Computed values

Q: What does r²SCAN give for a neutral vacant In site in In3Pt3Ni2Zr5Sb2 (C2, No. 5) (In-rich)?
A: The ΔEf is 3.09 eV.

Task: estimate the r2SCAN+U result for a neutral Mo vacancy in Y6WMo5O18 (P21) (Mo-rich).
Answer: ΔEf 0.06 eV

Q: What does r2SCAN+rVV10 give for a neutral vacant I site in Ag3K2Cs7As2I6 (R-3m, No. 166) (I-rich)?
A: The ΔEf is 3.76 eV.

Q: What does r²SCAN give for a neutral vacant Se site in W4Hf9Se (P6_3/mmc, No. 194) (Se-rich)?
A: The ΔEf is 3.50 eV.

Q: What does r²SCAN give for a neutral vacant Pd site in Ga2Pd (Im-3m, No. 229) (Pd-rich)?
A: The ΔEf is -0.24 eV.

Q: What does r²SCAN give for a neutral O vacancy in Mg4Mo6O15 (Fmm2) (O-rich)?
A: The ΔEf is 4.66 eV.

Task: estimate the HSE06 result for a neutral vacant O site in monoclinic ZrLi2O3 (C2/c, No. 15) (O-rich).
Answer: ΔEf 6.81 eV

Task: estimate the r²SCAN result for a neutral N vacancy in Hf8Zr13Nb6N27 (Fm-3m) (N-rich).
Answer: ΔEf 0.24 eV

Task: estimate the HSE06+D3 result for a neutral vacant Se site in GeAsSe (Pnna, No. 52) (Se-rich).
Answer: ΔEf 1.76 eV

Q: What does r2SCAN+rVV10 give for a neutral vacant O site in Mn3NiLi8O12 (P2, No. 3) (O-rich)?
A: The ΔEf is 2.93 eV.

Task: estimate the r²SCAN result for a neutral V vacancy in Gd2VO2Se2 (C2/m) (V-rich).
Answer: ΔEf 1.68 eV

Task: estimate the r²SCAN result for a neutral Fe vacancy in L12 FePd3 (Pm-3m) (Fe-rich).
Answer: ΔEf 1.60 eV

Q: What does r²SCAN give for a neutral Gd vacancy in GdNi3 (P3m1) (Gd-rich)?
A: The ΔEf is 1.17 eV.

Task: estimate the r²SCAN result for a neutral vacant O site in ordered PbHf0.8Zr0.2O3 (R3c, No. 161) (O-rich).
Answer: ΔEf 5.51 eV

Task: estimate the PBEsol result for a neutral vacant O site in BiLuO2 (R-3m, No. 166) (O-rich).
Answer: ΔEf 4.24 eV

Task: estimate the r²SCAN result for a neutral vacant Y site in AlCoY (Imma, No. 74) (Y-rich).
Answer: ΔEf 1.43 eV

Task: estimate the r²SCAN result for a neutral vacant O site in WGd6O12 (R-3, No. 148) (O-rich).
Answer: ΔEf 6.03 eV

Task: estimate the r²SCAN result for a neutral vacant O site in Ir2Tl2O7 (Imma, No. 74) (O-rich).
Answer: ΔEf 2.12 eV

Task: estimate the r2SCAN+rVV10 result for a neutral vacant Ag site in VAgCs2TeS3 (Cc, No. 9) (Ag-rich).
Answer: ΔEf 1.23 eV

Q: What does r²SCAN give for a neutral vacant Ta site in Al5Ru8Ta3 (I4/mmm, No. 139) (Ta-rich)?
A: The ΔEf is 5.44 eV.

Q: What does r²SCAN give for a neutral vacant O site in Nb2Cu3O8 (P-1, No. 2) (O-rich)?
A: The ΔEf is 2.75 eV.

Task: estimate the r2SCAN+rVV10 result for a neutral vacant Zn site in Be16Zn4Se19 (I-4, No. 82) (Zn-rich).
Answer: ΔEf 3.27 eV

Task: estimate the r2SCAN+rVV10 result for a neutral vacant Te site in In3AgAs2Te2 (P-4m2, No. 115) (Te-rich).
Answer: ΔEf 2.12 eV

Task: estimate the r²SCAN result for a neutral vacant O site in ZnSrO2 (Pnma, No. 62) (O-rich).
Answer: ΔEf 4.75 eV